Calculated properties

orthorhombic CoAl4 (Cmmm), Si_{i} center; r2SCAN; net cell magnetic moment change ΔM for one added Si atom: 0.00 μB